Calculated properties

4H-SiC, As–vacancy defect pair (As_Si–V_C), 4H polytype, charge 0, spin 1/2, on the hexagonal site of Si and the quasi-cubic site of C, about Cs symmetry, nucleus: C with 4 Si at 1.87 to 1.91 Å, 4.8 Å from the atom with the most spin, mean of 2 alike; DD-PBE0 on HSE06 geometries; carbon-13 contact hyperfine coupling: 31.4 MHz; ¹³C anisotropic hyperfine parameter b (A∥ = a + 2b): 3.57 MHz; local spin population from Voronoi analysis: 0.039 electrons